When an extra La atom in organosilicate glass (SiCOH) with one methyl group to each Si (charge +1, mean over cells) is calculated with r²SCAN (remark: not checked against measurements; the glass is a bond-switching model; charge or spin leaves the guest in some cells; a saddle is unconfirmed; a lower path may be missing), the barrier to diffuse 10 Å from its lowest-energy site is 3.77 eV. When Be_i in amorphous Al2O3 (charge q = +2, average of all cells) is calculated with HSE06 on r2SCAN geometries (remark: not checked against measurements; a learned potential made the glass), the barrier to diffuse 10 Å from its lowest-energy site is 2.55 eV. We ran r²SCAN on an extra Cu atom in phosphosilicate glass with one P to eight Si (charge 0, mean over cells) (remark: not checked against measurements; the glass is a bond-switching model) and found that its barrier to diffuse 10 Å from its lowest-energy site is 1.24 eV. When La_i in amorphous Ta2O5 (charge q = +3, average of all cells) is calculated with DD-PBE0 on r2SCAN geometries (remark: not checked against measurements; a learned potential made the glass; a lower path may be missing), the barrier to diffuse 10 Å from its lowest-energy site is 3.41 eV. When an extra Mo atom in amorphous Ta2O5 (charge 0, mean over cells) is calculated with PBEsol on r2SCAN geometries (remark: not checked against measurements; a learned potential made the glass; charge or spin leaves the guest in some cells; a saddle is unconfirmed; an electronic state is unsure), the barrier to diffuse 10 Å from its lowest-energy site is 2.19 eV. When an extra Zn atom in organosilicate glass (SiCOH) with one methyl group to three Si (charge q = 0, average of all cells) is calculated with DD-PBE0 on r2SCAN geometries (remark: not checked against measurements; the glass is a bond-switching model), the barrier to diffuse 10 Å from its lowest-energy site is 0.74 eV. We ran r²SCAN on Li_i in amorphous La2Si2O7 (charge q = +1, average of all cells) (remark: not checked against measurements; a learned potential made the glass) and found that its barrier to diffuse 10 Å from its lowest-energy site is 1.39 eV. We ran r2SCAN+rVV10 on r2SCAN geometries on La_i in amorphous LaAlO3 (charge q = +3, average of all cells) (remark: not checked against measurements; a learned potential made the glass) and found that its barrier to diffuse 10 Å from its lowest-energy site is 4.11 eV. We ran r²SCAN on Cu_i in amorphous SnO2 (charge q = +1, average of all cells) (remark: not checked against measurements; a learned potential made the glass; charge or spin leaves the guest in some cells; an electronic state is unsure; may be too low, as a lower state was found) and found that its barrier to diffuse 10 Å from its lowest-energy site is 2.38 eV. When Na_i in amorphous Y2O3 (charge q = +1, average of all cells) is calculated with PBEsol on r2SCAN geometries (remark: not checked against measurements; a learned potential made the glass), the barrier to diffuse 10 Å from its lowest-energy site is 2.48 eV. We ran PBEsol on r2SCAN geometries on K_i in amorphous Y2O3 (charge q = +1, average of all cells) (remark: not checked against measurements; a learned potential made the glass) and found that its barrier to diffuse 10 Å from its lowest-energy site is 2.96 eV. We ran r2SCAN+rVV10 on r2SCAN geometries on an extra Cu atom in hydrogenated amorphous silicon nitride (SiN:H) with 20% H (charge 0, mean over cells) (remark: not checked against measurements; the glass is a bond-switching model; charge or spin leaves the guest in some cells; the guest binds to a flaw of the glass in some cells) and found that its barrier to diffuse 10 Å from its lowest-energy site is 1.57 eV. When one Sr interstitial in organosilicate glass (SiCOH) with one CH3 per Si (charge q = +2, average of all cells) is calculated with DD-PBE0 on r2SCAN geometries (remark: not checked against measurements; the glass is a bond-switching model; a saddle is unconfirmed), the barrier to diffuse 10 Å from its lowest-energy site is 1.68 eV. When Co_i in amorphous Al2O3 (charge q = 0, average of all cells) is calculated with PBEsol on r2SCAN geometries (remark: not checked against measurements; a learned potential made the glass; charge or spin leaves the guest in some cells; an electronic state is unsure), the barrier to diffuse 10 Å from its lowest-energy site is 1.96 eV. We ran r2SCAN+rVV10 on r2SCAN geometries on Cu_i in amorphous Si4O5N2 (charge q = 0, average of all cells) (remark: not checked against measurements; a learned potential made the glass; charge or spin leaves the guest in some cells; a lower path may be missing) and found that its barrier to diffuse 10 Å from its lowest-energy site is 2.41 eV. We ran r2SCAN+rVV10 on r2SCAN geometries on Li_i in amorphous Ga2O3 (charge q = +1, average of all cells) (remark: not checked against measurements; a learned potential made the glass) and found that its barrier to diffuse 10 Å from its lowest-energy site is 1.86 eV. We ran r²SCAN on an interstitial Na in OSG (SiCOH) (a quarter of bridging linkages CH2) (charge q = +1, average of all cells) (remark: not checked against measurements; the glass is a bond-switching model) and found that its barrier to diffuse 10 Å from its lowest-energy site is 0.69 eV. When an extra Al atom in amorphous ZnSnO3 (charge +3, mean over cells) is calculated with DD-PBE0 on r2SCAN geometries (remark: not checked against measurements; a learned potential made the glass), the barrier to diffuse 10 Å from its lowest-energy site is 2.64 eV. We ran HSE06 on r2SCAN geometries on an additional potassium atom in an amorphous SiOCN matrix containing 11% hydrogen (charge q = +1, average of all cells) (remark: not checked against measurements; the glass is a bond-switching model) and found that its barrier to diffuse 10 Å from its lowest-energy site is 1.09 eV. When Ru_i in amorphous Zr2Al2O7 (charge q = +2, average of all cells) is calculated with r2SCAN+rVV10 on r2SCAN geometries (remark: not checked against measurements; a learned potential made the glass; a lower path may be missing), the barrier to diffuse 10 Å from its lowest-energy site is 3.57 eV. When an added molybdenum atom in amorphous silicon oxycarbide with 9% C and no H (charge q = 0, average of all cells) is calculated with r2SCAN+rVV10 on r2SCAN geometries (remark: not checked against measurements; the glass is a bond-switching model), the barrier to diffuse 10 Å from its lowest-energy site is 3.09 eV. When a single Ga impurity in phosphosilicate glass at 1 P : 8 Si (charge q = +1, average of all cells) is calculated with PBEsol on r2SCAN geometries (remark: not checked against measurements; the glass is a bond-switching model), the barrier to diffuse 10 Å from its lowest-energy site is 0.98 eV. When an extra Ru atom in organosilicate glass (SiCOH) with one methyl group to three Si (charge q = 0, average of all cells) is calculated with PBEsol on r2SCAN geometries (remark: not checked against measurements; the glass is a bond-switching model; a saddle is unconfirmed; a lower path may be missing), the barrier to diffuse 10 Å from its lowest-energy site is 2.06 eV. We ran r²SCAN on an interstitial metal atom, Sn, in organosilicate low-k dielectric (SiCOH) with [CH3]/[Si] = 2/3 (charge q = 0, average of all cells) (remark: not checked against measurements; the glass is a bond-switching model) and found that its barrier to diffuse 10 Å from its lowest-energy site is 2.17 eV.